DFT results

B3LYP-D4/C-PCM with 12 explicit outer waters predicts that [VO$_2$(H$_3$SiO$_4$)(OH)]- in aqueous media (tetrahedral, singlet, ligand bound by 1 O, protonated at O ×3; ligand, in any protonation state: silicate) has a mean bond length from V to the ligand's O of 1.810 Å, a mean bond length from V to oxo of 1.639 Å, a mean bond length from V to hydroxide of 1.795 Å, a number of hydrogen bonds donated to the outer waters of 4 and a number of hydrogen bonds accepted from the outer waters of 8.